1. bixbyite-type chromic oxide: r2SCAN+U D_calc 5.03 g cm⁻³; vs lab value: Cr2O3 (corundum, R-3c): density = 5.21 g/cm³
2. Al2TaO5 (P1): r²SCAN D_calc 6.73 g cm⁻³, energy above the convex hull of competing phases 62 meV/atom, cohesive energy 6.77 eV per atom
3. SrCuAsF7 (P-1): r²SCAN D_calc 2.97 g cm⁻³, energy above the convex hull of competing phases 73 meV/atom, cohesive energy 4.14 eV per atom
4. YNiNbO5 (P-1): r2SCAN+U D_calc 5.62 g cm⁻³, energy above the convex hull of competing phases 71 meV/atom
5. Ga2RuO3(O2)2 (C2/m): r2SCAN+rVV10 D_calc 5.48 g cm⁻³, energy above the convex hull of competing phases 248 meV/atom, cohesive energy 4.48 eV per atom
6. Cu2Ga5O2N (Cc): r²SCAN D_calc 6.32 g cm⁻³, energy above the convex hull of competing phases 76 meV/atom, cohesive energy 4.05 eV per atom, DOS at EF 0.11 per eV per atom
7. Sr2ZnCoO4 (P63/mmc): r2SCAN+U D_calc 4.12 g cm⁻³, energy above the convex hull of competing phases 233 meV/atom
8. Ga2TiO2 (P-3m1): r²SCAN D_calc 4.39 g cm⁻³, energy above the convex hull of competing phases 237 meV/atom, cohesive energy 4.97 eV per atom, DOS at EF 0.42 per eV per atom
9. Mn3Pd4Sn (Im-3m): r²SCAN D_calc 9.35 g cm⁻³, energy above the convex hull of competing phases 50 meV/atom, cohesive energy 4.16 eV per atom, DOS at EF 0.50 per eV per atom
10. VCrGe2 (C2/m): r²SCAN D_calc 6.61 g cm⁻³, energy above the convex hull of competing phases 49 meV/atom, cohesive energy 4.10 eV per atom, DOS at EF 0.34 per eV per atom
11. CoNi2Zn2P2S2 (R-3m): r2SCAN+rVV10 D_calc 5.31 g cm⁻³, energy above the convex hull of competing phases 272 meV/atom, cohesive energy 3.95 eV per atom, DOS at EF 0.13 per eV per atom
12. MoOF2 (C2): r2SCAN+U D_calc 3.85 g cm⁻³, energy above the convex hull of competing phases 71 meV/atom
13. rock-salt lanthanum monoxide: r²SCAN D_calc 7.54 g cm⁻³, energy above the convex hull of competing phases 13 meV/atom, cohesive energy 6.44 eV per atom, DOS at EF 0.52 per eV per atom
14. Cr3Pt4Ga (P4/mmm): r²SCAN D_calc 14.39 g cm⁻³, energy above the convex hull of competing phases 10 meV/atom, cohesive energy 5.03 eV per atom, DOS at EF 0.53 per eV per atom
15. Sc4N (P2/m): r²SCAN D_calc 3.33 g cm⁻³, energy above the convex hull of competing phases 26 meV/atom, cohesive energy 5.03 eV per atom, DOS at EF 0.67 per eV per atom
16. RbBeSb (P63/mmc): r²SCAN D_calc 3.74 g cm⁻³, energy above the convex hull of competing phases 192 meV/atom, cohesive energy 2.56 eV per atom
17. CaIn2TiO6 (P21): r²SCAN D_calc 5.81 g cm⁻³, energy above the convex hull of competing phases 80 meV/atom, cohesive energy 5.43 eV per atom
18. ZnAl2TiS6 (P2/m), spin polarization neglected: r2SCAN+rVV10 D_calc 3.25 g cm⁻³, cohesive energy 4.54 eV per atom
19. β-wolfram: r²SCAN D_calc 18.92 g cm⁻³, cohesive energy 7.86 eV per atom, DOS at EF 0.302 per eV per atom; vs lab value: density = 19.1 g/cm³ (β (A15, Cr3Si type), pycnometric); W (Im-3m): cohesive energy = 8.66 eV per atom (0 K)
20. manganese germanium nitride (MnGeN2) (Pmc21): r²SCAN D_calc 5.52 g cm⁻³, cohesive energy 4.56 eV per atom; vs lab value: MnGeN2 (MgGeN2 type, orthorhombic, Pna21): density = 5.388 g/cm³ (calculated from unit cell)
21. half-Heusler LiBeN: r²SCAN D_calc 2.44 g cm⁻³, energy above the convex hull of competing phases 168 meV/atom, cohesive energy 4.22 eV per atom
22. CrSnSeO4 (P-1): r2SCAN+U+rVV10 D_calc 5.47 g cm⁻³, energy above the convex hull of competing phases 54 meV/atom
23. TiIrZn (P-3m1): r²SCAN D_calc 11.63 g cm⁻³, energy above the convex hull of competing phases -33 meV/atom, cohesive energy 5.13 eV per atom, DOS at EF 0.23 per eV per atom
24. Sc3Co3Ga2Sn (P-62m): r²SCAN D_calc 6.28 g cm⁻³, cohesive energy 4.32 eV per atom, DOS at EF 0.42 per eV per atom